Computed values

formula & functional & remark & result \\
\hline
vapor-phase CoBr(CO)$_3$ splitting into neutral CoBr(CO)$_2$ and CO fragments & r2SCAN-D4//ωB97X-D3(BJ) & not checked against measurements; a ground state's spin is unsure & bond dissociation energy at 0 K 1.25 eV \\
homogeneous gas reaction in which WCl$_5$ and SiH(CH$_3$)$_3$ swap ligands to yield WHCl$_4$ and SiCl(CH$_3$)$_3$ & ωB97X-D3(BJ) & - & length of the reacting W–Cl bond in the first reactant 2.30 Å; Mayer bond order of the reacting W-Cl bond in the first reactant 1.10; Hirshfeld charge of W in the first reactant 0.51 e; bond distance d(Si–H) (reactant 2, reacting bond) 1.49 Å; MBO(Si–H) for the reacting bond in the second reactant 0.94; Hirshfeld charge on Si in the second reactant 0.36 e \\